First-principles data

| crystal | case | theory | remark | quadrupole coupling C_Q of ¹⁷O [MHz] |
|---|---|---|---|---|
| amorphous InGaZnO4 (cooled at 3 K/ps) | O atom (bonded to 2 In and 1 Ga; 3.70 Å from the defect) at an O vacancy holding two H (charge +2; as one H on metal and a hydroxyl; the missing O was bonded to 3 Ga; nearest metals Ga at 1.6 Å, Ga at 2.1 Å, Ga at 2.7 Å, Ga at 2.9 Å and In at 3.4 Å) | HSE06 on r2SCAN geometries | such values missed their lab check; a learned potential made the glass; includes a lasting rearrangement of the glass | 4.71 |